| compound | symmetry | case | theory | remark | eigenvalue of A(³¹P) closest to zero [MHz] | ³¹P principal hyperfine coupling constant (intermediate in magnitude) [MHz] | ³¹P principal hyperfine coupling constant (largest in magnitude) [MHz] |
|---|---|---|---|---|---|---|---|
| InP | - | complex formed by a silicon atom occupying an indium lattice site and phosphorus on the indium site (SiIn–PIn), charge +2, spin 1/2, about Cs symmetry, nucleus: P with 1 Si at 2.29 Å and 3 In at 2.62 Å, 3.78 Å from the atom with the most spin | DFT-HSE06 | the isotropic part lacks core polarization | 52.4 | 54.9 | 84.5 |
| zinc-blende GaP | F-43m | Ta on Ga's site, charge 0, spin 1, about Td symmetry, nucleus: P with 4 Ga at 2.35 to 2.36 Å, 5.96 Å from the atom with the most spin, mean of 12 alike | DFT-HSE06 | the isotropic part lacks core polarization | 4.64 | 4.76 | 6.70 |
| HfSiO4 | I41/amd | P on Si's site next to interstitial H, charge -1, spin 1/2, about C1 symmetry, nucleus: P with 1 H at 1.40 Å and 4 O at 1.69 to 1.78 Å, part of the defect and with the most spin | DFT-HSE06 | this charge is never the stable one; the isotropic part lacks core polarization | 2220 | 2223 | 2633 |